Computed values

Q: What does r²SCAN give for a free-standing 1.69 nm thick (110) film of Al2Sc [Fd-3m] (13 atomic layers, both faces Al-terminated, 300 K, current along [1-10], by projection on atomic spheres)?
A: The proportion of the total ballistic conductance G_bal in atomic plane 1 from the top (a plane of aluminum) is 3.2 %, the G_layer/G_total (ballistic, layer 2 from the top, Al/Sc) is 16.1 %, the proportion of the total ballistic conductance G_bal in atomic plane 3 from the top (a plane of aluminum) is 1.4 %, the G_layer/G_total (ballistic, layer 4 from the top, Al/Sc) is 16.3 %, the proportion of the total ballistic conductance G_bal in atomic plane 5 from the top (a plane of aluminum) is 0.8 % and the G_layer/G_total (ballistic, layer 6 from the top, Al/Sc) is 11.8 %.

Task: estimate the r²SCAN result for a free-standing 1.11 nm thick (001) film of NiSi [Pnma] (16 atomic layers, both faces Si-terminated and cut 0.59 Å above the next Ni layer, with 5.9 F atoms/nm² adsorbed in an ordered layer on the top face, 300 K, current along [010], by projection on atomic spheres).
Answer: proportion of the total ballistic conductance G_bal in atomic plane 6 from the top (a plane of nickel) 9.1 %, proportion of the total ballistic conductance G_bal in atomic plane 7 from the top (a plane of nickel) 9.0 %, proportion of the total ballistic conductance G_bal in atomic plane 8 from the top (a plane of silicon) 2.3 %, proportion of the total ballistic conductance G_bal in atomic plane 9 from the top (a plane of silicon) 2.1 %, proportion of the total ballistic conductance G_bal in atomic plane 10 from the top (a plane of nickel) 9.3 % and proportion of the total ballistic conductance G_bal in atomic plane 11 from the top (a plane of nickel) 9.4 %

Task: estimate the r²SCAN result for a freestanding NW (wire axis ∥ [2-1-10], D = 1.16 nm) of Cu2Al3 [P-3m1, #164] (30 atoms per repeat, as Al18Cu12, 300 K, current along the wire, by projection on atomic spheres) (remark: magnetic here, unlike the bulk, perhaps spuriously; functionals differ widely on its moments; another spin state competes).
Answer: fraction of the ballistic conductance carried by undercoordinated atoms 71.0 %